DFT results

Ba2LiN4Re (P21/m) by r2SCAN meta-GGA -> calculated electronic band gap 2.18 eV